* BN in F-43m, recoiling B atom, bonded to 4 N, 184-atom cell at 0 K, kicked about 3° off [110], 38° from pointing at a bonded neighbour, on a line that passes 0.1 Å from the B atom 2.5 Å ahead, one trajectory after a recoil of 27.1 eV: r²SCAN molecular dynamics number of B lattice sites left unoccupied 1, number of N lattice sites left unoccupied 0.00, residual misplaced atom count (interstitial, shifted or anti-site) 1, like-atom replacement count 0.00, final displacement of the primary knock-on atom 3.0 Å